First-principles data

With DD-PBE0 on HSE06 geometries, we obtain for Ru incorporated on the Hf sublattice (RuHf) in monoclinic hafnium(IV) oxide (charge -1, spin 1/2, about C1 symmetry, nucleus: O with 1 Ru at 2.00 Å and 2 Hf at 2.04 to 2.06 Å, 2.0 Å from the atom with the most spin) an isotropic ¹⁷O hyperfine coupling a of 0.52 MHz, an axial ¹⁷O hyperfine coupling b (A∥ = a + 2b) of -4.91 MHz, a quadrupole coupling eQVzz/h of ¹⁷O of -3.61 MHz and a net spin on the atom (in its Voronoi cell) of 0.020 electrons.